Simulation summary

| Formula | Space group | Theory | Result |
|---|---|---|---|
| Zn4AuAg3Ba2 | P-4m2 | r2SCAN | absolute value of the nuclear quadrupole coupling constant of gold 324 MHz; highest NQR transition frequency for Au 162 MHz |
| AlIr2Sc | P4/mmm | r2SCAN | absolute value of the nuclear quadrupole coupling constant of iridium 115 MHz; highest NQR transition frequency for Ir 57.6 MHz |
| AuCuO2 | P63/mmc | r2SCAN | absolute value of the nuclear quadrupole coupling constant of gold 313 MHz; highest NQR transition frequency for Au 156 MHz |
| AuLaGe2 | Cmcm | r2SCAN | absolute value of the nuclear quadrupole coupling constant of gold 54.6 MHz; highest NQR transition frequency for Au 29.1 MHz |
| Cu2Au2Sn | P4/mbm | r2SCAN | absolute value of the nuclear quadrupole coupling constant of gold 135 MHz; highest NQR transition frequency for Au 74.4 MHz |
| NaIrF6 | C2/m | r2SCAN | absolute value of the nuclear quadrupole coupling constant of iridium 916 MHz; highest NQR transition frequency for Ir 458 MHz |
| Au2Ca | Imma | r2SCAN | absolute value of the nuclear quadrupole coupling constant of gold 260 MHz; highest NQR transition frequency for Au 131 MHz |
| AuPd2Ba5 | I4/mcm | r2SCAN | absolute value of the nuclear quadrupole coupling constant of gold 214 MHz; highest NQR transition frequency for Au 107 MHz |
| In7AuSr2 | P-4m2 | r2SCAN | absolute value of the nuclear quadrupole coupling constant of gold 165 MHz; highest NQR transition frequency for Au 82.7 MHz |
| IrBaP | Cmce | r2SCAN | absolute value of the nuclear quadrupole coupling constant of iridium 935 MHz; highest NQR transition frequency for Ir 468 MHz |
| Zn5Au3Ti | P63/mcm | r2SCAN | absolute value of the nuclear quadrupole coupling constant of gold 281 MHz; highest NQR transition frequency for Au 147 MHz |
| MgIr2Ga3 | Cmmm | r2SCAN | absolute value of the nuclear quadrupole coupling constant of iridium 204 MHz; highest NQR transition frequency for Ir 102 MHz |